DFT results

Calculations on an O atom (bonded to 3 Ga; 3.14 Å from the defect) at an O vacancy holding one H (charge +1; as H on metal; the missing O was bonded to 3 Ga; nearest metals Ga at 2.0 Å, Ga at 2.0 Å, Ga at 2.2 Å, Ga at 3.1 Å and Ga at 3.3 Å) in amorphous Ga2O3 with LAK on r2SCAN geometries (remark: such values missed their lab check; a learned potential made the glass; the sign means little, as η is near 1) yield an oxygen-17 quadrupolar coupling C_Q of -4.46 MHz.
Calculations on an O atom (bonded to 1 In and 2 Ga; 3.90 Å from the defect) at interstitial H (charge +1; as a hydroxyl; nearest metals Ga at 2.4 Å, Zn at 2.5 Å, Ga at 2.7 Å, Zn at 2.8 Å and In at 2.9 Å) in amorphous oxide with a metal composition of In:Ga:Zn = 1:1:2 with HSE06 on r2SCAN geometries (remark: such values missed their lab check; a learned potential made the glass) yield an oxygen-17 quadrupolar coupling C_Q of 6.51 MHz.
With LAK on r2SCAN geometries, we obtain for an O atom (bonded to 3 In and 1 Zn; 2.90 Å from the defect) at interstitial H (charge +1; as a hydroxyl; nearest metals In at 2.5 Å, In at 2.6 Å, In at 2.6 Å, In at 2.7 Å and In at 3.2 Å) in amorphous In-Ga-Zn oxide (In:Ga:Zn = 10:1:1) (remark: such values missed their lab check; a learned potential made the glass) an oxygen-17 quadrupolar coupling C_Q of 2.32 MHz.
Calculations on an O atom (bonded to 2 In and 2 Ga; 3.82 Å from the defect) at an O vacancy holding two H (charge +2; as one H on metal and a hydroxyl; the missing O was bonded to 2 In and 2 Ga; nearest metals Ga at 1.7 Å, In at 2.3 Å, In at 2.4 Å, Ga at 2.6 Å and In at 3.5 Å) in amorphous In-Ga-Zn oxide (In:Ga:Zn = 3:2:1) with DFT (r2SCAN) (remark: such values missed their lab check; a learned potential made the glass) yield an oxygen-17 quadrupolar coupling C_Q of -3.04 MHz and a quadrupolar asymmetry of 0.54.
Calculations on an O atom (bonded to 1 Ga and 3 Zn at 1.87 to 2.18 Å) in amorphous oxide with a metal composition of In:Ga:Zn = 2:1:2 (defect-free, quenched sample 7) with LAK on r2SCAN geometries (remark: such values missed their lab check; a learned potential made the glass) yield an oxygen-17 quadrupolar coupling C_Q of 3.23 MHz.
With HSE06 on r2SCAN geometries, we obtain for an O atom (bonded to 2 Ga and 1 Zn; 2.69 Å from the defect) at interstitial H (charge -1; as H on metal; nearest metals Ga at 1.6 Å, Ga at 2.0 Å, Ga at 2.5 Å, Ga at 3.1 Å and Zn at 3.4 Å) in amorphous Ga-Zn oxide (Ga:Zn = 2:1) (remark: such values missed their lab check; a learned potential made the glass; usually not the lowest form at this charge) an oxygen-17 quadrupolar coupling C_Q of 5.65 MHz.
With DFT (r2SCAN), we obtain for an O atom (bonded to 1 In, 1 Ga and 2 Zn; 2.63 Å from the defect) at interstitial H (charge +1; as a hydroxyl; nearest metals Zn at 2.3 Å, Zn at 2.4 Å, Zn at 2.5 Å, Ga at 2.8 Å and Zn at 2.8 Å) in amorphous oxide with a metal composition of In:Ga:Zn = 1:3:6 (remark: such values missed their lab check; a learned potential made the glass) an oxygen-17 quadrupolar coupling C_Q of 4.98 MHz and a quadrupolar asymmetry of 0.82.
With LAK on r2SCAN geometries, we obtain for an O atom (bonded to 3 In at 2.07 to 2.20 Å) in In2O3 in the amorphous state (defect-free, quenched sample 7) (remark: such values missed their lab check; a learned potential made the glass) an oxygen-17 quadrupolar coupling C_Q of 3.38 MHz.
With HSE06 on r2SCAN geometries, we obtain for an O atom (bonded to 1 Ga and 2 Zn; 2.87 Å from the defect) at an O vacancy holding one H (charge +1; as H on metal; the missing O was bonded to 1 In, 1 Ga and 1 Zn; nearest metals Zn at 2.0 Å, Ga at 2.0 Å, In at 2.9 Å, Ga at 3.1 Å and Ga at 3.2 Å) in amorphous In-Ga-Zn oxide (In:Ga:Zn = 1:2:1) (remark: such values missed their lab check; a learned potential made the glass) an oxygen-17 quadrupolar coupling C_Q of 5.57 MHz.
Calculations on an O atom (neighbours Ga at 1.87 Å (which has 4 O), Ga at 1.97 Å (4 O), In at 2.27 Å (5 O), In at 2.47 Å (6 O); 1.48 Å from the defect) at an O vacancy (charge +2; the missing O was bonded to 3 Ga; nearest metals Ga at 1.6 Å, Ga at 2.0 Å, Ga at 2.1 Å, In at 2.9 Å and Ga at 3.6 Å) in amorphous In-Ga-O with In:Ga = 1:5 with LAK on r2SCAN geometries (remark: such values missed their lab check; a learned potential made the glass) yield an oxygen-17 quadrupolar coupling C_Q of 4.62 MHz and a quadrupolar asymmetry of 0.62.
With DFT (r2SCAN), we obtain for an O atom (bonded to 2 Ga and 2 Zn; to 1 Ga and 2 Zn without the defect; 2.96 Å from the defect) at interstitial H (charge +1; as a hydroxyl; nearest metals Ga at 2.2 Å, Zn at 2.4 Å, Zn at 2.4 Å, Zn at 2.5 Å and In at 2.7 Å) in a-InGaZnO4 cooled at a rate of 3 × 10¹² K/s (remark: such values missed their lab check; a learned potential made the glass) an oxygen-17 quadrupolar coupling C_Q of 4.09 MHz and a quadrupolar asymmetry of 0.27.
With LAK on r2SCAN geometries, we obtain for an O atom (bonded to 3 Ga at 1.85 to 1.91 Å) in amorphous In-Ga oxide (In:Ga = 1:2) (defect-free, quenched sample 7) (remark: such values missed their lab check; a learned potential made the glass) an oxygen-17 quadrupolar coupling C_Q of 5.25 MHz.
With DFT (r2SCAN), we obtain for an O atom (bonded to 2 Ga and 1 Zn; 3.62 Å from the defect) at an O vacancy (charge +2; the missing O was bonded to 3 Ga; nearest metals Ga at 1.8 Å, Ga at 2.4 Å, Ga at 2.6 Å, Ga at 2.9 Å and Ga at 3.3 Å) in amorphous Ga-Zn-O with Ga:Zn = 5:1 (remark: such values missed their lab check; a learned potential made the glass; includes a lasting rearrangement of the glass) an oxygen-17 quadrupolar coupling C_Q of 5.35 MHz and a quadrupolar asymmetry of 0.62.
With DFT (r2SCAN), we obtain for an O atom (bonded to 2 In and 1 Zn; to 2 In and 2 Zn without the defect; 2.23 Å from the defect) at an O vacancy holding two H (charge +2; as one H on metal and a hydroxyl; the missing O was bonded to 1 In and 2 Zn; nearest metals Zn at 1.9 Å, Zn at 2.0 Å, In at 2.2 Å, Zn at 2.7 Å and Zn at 3.1 Å) in amorphous oxide with a metal composition of In:Ga:Zn = 5:1:6 (remark: such values missed their lab check; a learned potential made the glass; the sign means little, as η is near 1) an oxygen-17 quadrupolar coupling C_Q of -4.18 MHz and a quadrupolar asymmetry of 1.
Calculations on an O atom (bonded to 3 In and 1 Zn; 3.47 Å from the defect) at an O vacancy (charge 0; the missing O was bonded to 2 In and 1 Zn; nearest metals Zn at 1.7 Å, In at 2.1 Å, In at 2.5 Å, Zn at 2.7 Å and In at 3.0 Å) in amorphous In-Zn-O with In:Zn = 5:1 with DFT (r2SCAN) (remark: such values missed their lab check; a learned potential made the glass; it may ionize in a larger cell) yield an oxygen-17 quadrupolar coupling C_Q of 3.22 MHz and a quadrupolar asymmetry of 0.79.
Calculations on an O atom (bonded to 1 In, 1 Ga and 1 Zn; 3.91 Å from the defect) at interstitial H (charge -1; as a hydroxyl; nearest metals Zn at 2.5 Å, In at 2.6 Å, Zn at 2.9 Å, In at 2.9 Å and Zn at 3.4 Å) in amorphous oxide with a metal composition of In:Ga:Zn = 1:1:4 with LAK on r2SCAN geometries (remark: such values missed their lab check; a learned potential made the glass; metals trap two of the electrons, and in HSE06 such forms are almost never as stable as charge +1; includes a lasting rearrangement of the glass) yield an oxygen-17 quadrupolar coupling C_Q of 4.78 MHz.
Calculations on an O atom (bonded to 2 In and 1 Zn at 1.96 to 2.15 Å) in amorphous oxide with a metal composition of In:Ga:Zn = 2:3:1 (defect-free, quenched sample 3) with LAK on r2SCAN geometries (remark: such values missed their lab check; a learned potential made the glass; the sign means little, as η is near 1) yield an oxygen-17 quadrupolar coupling C_Q of -2.55 MHz.
Calculations on an O atom (of a hydroxyl; neighbours Ga at 1.91 Å (which has 4 O), Zn at 2.19 Å (4 O), In at 2.37 Å (6 O); H at 0.989 Å; 0.99 Å from the defect) at interstitial H (charge +1; as a hydroxyl; nearest metals Ga at 2.3 Å, Zn at 2.3 Å, Ga at 2.4 Å, Ga at 2.5 Å and In at 2.8 Å) in amorphous oxide with a metal composition of In:Ga:Zn = 1:4:1 with DFT (r2SCAN) (remark: such values missed their lab check; a learned potential made the glass) yield an oxygen-17 quadrupolar coupling C_Q of -4.67 MHz and a quadrupolar asymmetry of 0.55.
Calculations on an O atom (bonded to 3 In; 2.62 Å from the defect) at an O vacancy (charge 0; the missing O was bonded to 2 In and 2 Ga; nearest metals Ga at 1.7 Å, In at 2.3 Å, Ga at 2.4 Å, In at 2.5 Å and Ga at 3.5 Å) in amorphous In-Ga-O with In:Ga = 3:1 with LAK on r2SCAN geometries (remark: such values missed their lab check; a learned potential made the glass; the structure isn't a minimum in HSE06; it may ionize in a larger cell) yield an oxygen-17 quadrupolar coupling C_Q of 4.19 MHz.
With LAK on r2SCAN geometries, we obtain for an O atom (bonded to 3 In; 3.34 Å from the defect) at an O vacancy holding one H (charge +1; as H on metal; the missing O was bonded to 2 In and 2 Zn; nearest metals Zn at 1.7 Å, Zn at 1.8 Å, In at 2.5 Å, In at 2.7 Å and Zn at 3.6 Å) in amorphous oxide with a metal composition of In:Ga:Zn = 3:1:1 (remark: such values missed their lab check; a learned potential made the glass) an oxygen-17 quadrupolar coupling C_Q of 5.71 MHz.
With HSE06 on r2SCAN geometries, we obtain for an O atom (bonded to 2 In and 2 Zn; to 3 In and 2 Zn without the defect; 3.00 Å from the defect) at an O vacancy holding one H (charge -1; as H on metal; the missing O was bonded to 3 In; nearest metals In at 1.7 Å, In at 2.3 Å, In at 2.5 Å, In at 3.0 Å and In at 3.0 Å) in amorphous In-Zn-O with In:Zn = 2:1 (remark: such values missed their lab check; a learned potential made the glass; the structure isn't a minimum in HSE06; it may ionize in a larger cell; metals trap two of the electrons, and in HSE06 such forms are almost never as stable as charge +1) an oxygen-17 quadrupolar coupling C_Q of 4.64 MHz.
With HSE06 on r2SCAN geometries, we obtain for an O atom (bonded to 4 Zn; 3.23 Å from the defect) at an O vacancy (charge 0; the missing O was bonded to 1 In and 3 Zn; nearest metals In at 1.7 Å, Zn at 1.8 Å, Zn at 2.1 Å, Zn at 2.5 Å and In at 3.3 Å) in amorphous In-Zn-O with In:Zn = 1:3 (remark: such values missed their lab check; a learned potential made the glass; it may ionize in a larger cell) an oxygen-17 quadrupolar coupling C_Q of 2.38 MHz.
With LAK on r2SCAN geometries, we obtain for an O atom (bonded to 1 In and 2 Ga at 1.85 to 2.15 Å) in amorphous In-Ga-Zn oxide (In:Ga:Zn = 1:3:2) (defect-free, quenched sample 6) (remark: such values missed their lab check; a learned potential made the glass) an oxygen-17 quadrupolar coupling C_Q of 4.57 MHz.
Calculations on an O atom (bonded to 1 In and 2 Ga; 2.74 Å from the defect) at interstitial H (charge -1; as a hydroxyl; nearest metals In at 2.5 Å, Ga at 2.6 Å, In at 2.6 Å, In at 2.7 Å and In at 3.3 Å) in amorphous In-Ga-O with In:Ga = 2:1 with DFT (r2SCAN) (remark: such values missed their lab check; a learned potential made the glass; metals trap two of the electrons, and in HSE06 such forms are almost never as stable as charge +1) yield an oxygen-17 quadrupolar coupling C_Q of 5.67 MHz and a quadrupolar asymmetry of 0.64.
Calculations on an O atom (bonded to 3 In and 1 Ga at 1.90 to 2.26 Å) in amorphous In-Ga-Zn oxide (In:Ga:Zn = 4:1:1) (defect-free, quenched sample 5) with r2SCAN with semicore states (remark: such values missed their lab check; a learned potential made the glass) yield an oxygen-17 quadrupolar coupling C_Q of -2.71 MHz.
With LAK on r2SCAN geometries, we obtain for an O atom (of a hydroxyl; neighbours Ga at 1.92 Å (which has 4 O), In at 2.24 Å (5 O), In at 2.27 Å (6 O); H at 1.041 Å; 1.04 Å from the defect) at interstitial H (charge -1; as a hydroxyl; nearest metals Ga at 2.3 Å, Zn at 2.5 Å, In at 2.6 Å, In at 2.8 Å and Zn at 2.8 Å) in amorphous oxide with a metal composition of In:Ga:Zn = 3:1:2 (remark: such values missed their lab check; a learned potential made the glass; it may ionize in a larger cell; metals trap two of the electrons, and in HSE06 such forms are almost never as stable as charge +1) an oxygen-17 quadrupolar coupling C_Q of -3.32 MHz and a quadrupolar asymmetry of 0.72.
Calculations on an O atom (bonded to 1 In and 2 Ga; 3.46 Å from the defect) at an O vacancy with one H 2.1 Å away (charge -1; as H on metal; the missing O was bonded to 1 In and 2 Ga; the metals nearest to the vacant site are Ga at 1.4 Å, In at 1.7 Å, Ga at 2.5 Å, Ga at 3.4 Å and Ga at 3.4 Å) in amorphous In-Ga-O with In:Ga = 1:1 with HSE06 on r2SCAN geometries (remark: such values missed their lab check; a learned potential made the glass; the structure isn't a minimum in HSE06; metals trap two of the electrons, and in HSE06 such forms are almost never as stable as charge +1) yield an oxygen-17 quadrupolar coupling C_Q of 6.59 MHz.
Calculations on an O atom (bonded to 1 In and 3 Zn; 2.98 Å from the defect) at an O vacancy holding one H (charge +1; as H on metal; the missing O was bonded to 2 In and 2 Zn; nearest metals Zn at 1.9 Å, In at 2.2 Å, In at 2.4 Å, Zn at 2.7 Å and Zn at 3.6 Å) in amorphous In-Zn oxide (In:Zn = 1:5) with LAK on r2SCAN geometries (remark: such values missed their lab check; a learned potential made the glass) yield an oxygen-17 quadrupolar coupling C_Q of 2.02 MHz.
Calculations on an O atom (bonded to 3 In and 1 Zn; 2.70 Å from the defect) at an O vacancy holding one H (charge +1; as H on metal; the missing O was bonded to 5 Zn; nearest metals Zn at 1.9 Å, Zn at 2.0 Å, Zn at 2.1 Å, Zn at 2.4 Å and Zn at 2.5 Å) in amorphous In-Zn-O with In:Zn = 1:2 with DFT (r2SCAN) (remark: such values missed their lab check; a learned potential made the glass) yield an oxygen-17 quadrupolar coupling C_Q of 2.23 MHz and a quadrupolar asymmetry of 0.65.
With HSE06 on r2SCAN geometries, we obtain for an O atom (bonded to 1 Ga and 3 Zn; 3.44 Å from the defect) at interstitial H (charge +1; as a hydroxyl; nearest metals Zn at 2.4 Å, Zn at 2.4 Å, Zn at 2.6 Å, Ga at 2.7 Å and Zn at 2.7 Å) in amorphous Ga-Zn oxide (Ga:Zn = 1:1) (remark: such values missed their lab check; a learned potential made the glass; includes a lasting rearrangement of the glass) an oxygen-17 quadrupolar coupling C_Q of 0.95 MHz.
With LAK on r2SCAN geometries, we obtain for an O atom (bonded to 1 Ga and 3 Zn; 2.76 Å from the defect) at an O vacancy with one H 2.8 Å away (charge -1; as H on metal; the missing O was bonded to 1 Ga and 2 Zn; the metals nearest to the vacant site are Zn at 1.5 Å, Ga at 1.6 Å, Zn at 1.9 Å, Zn at 3.2 Å and Zn at 3.5 Å) in amorphous Ga-Zn oxide (Ga:Zn = 1:5) (remark: such values missed their lab check; a learned potential made the glass; metals trap two of the electrons, and in HSE06 such forms are almost never as stable as charge +1) an oxygen-17 quadrupolar coupling C_Q of -4.38 MHz.